Calculated properties

r²SCAN+rVV10 predicts that the reaction [C5H8O2]H* + RuO4 → [C5H8O2]ORuO2(OH)* at a full inhibitor layer of pivalic acid (bound by tBuCOOH + OH* → C5H9O2* + H2O; 0.7 per nm²) on methylated a-SiO2 representing SiOCH, with surface densities of 2.8 nm⁻² for Si-CH3 and 1.4 nm⁻² for OH (1.45 nm² cell) (remark: one patch of a glass that a learned potential made; the slab may have a lower form) has a reacting H-O distance at the transition state of 1.11 Å, a reacting C-O distance at the transition state of 2.28 Å and a reacting C-H distance at the transition state of 1.49 Å.